DFT results

Task: estimate the r2SCAN+rVV10 result for reconstructed clean C54-TiSi2(001) after adsorption of 15.3 Br per nm² (1.57 nm² cell) (remark: a lower structure may exist; a rebuilt layer, which a real surface needn't reach; r2SCAN+rVV10's magnetism here may be an artefact).
Answer: mean Bader charge (added Br bonded to 1 Si) -0.67 e and mean Br-Si bond length (added Br bonded to 1 Si) 2.216 Å

Task: estimate the r2SCAN+rVV10 result for hydroxylated, reconstructed tetragonal SrTiO3(001) with a SrO termination, twofold Sr-bridging OH and lattice OH, after adsorbing 3.3 HCl per nm² (1.21 nm² cell) (remark: a rebuilt layer, which a real surface needn't reach).
Answer: mean Bader charge (added H bonded to 1 O) 0.62 e and mean H-O bond length (added H bonded to 1 O) 0.973 Å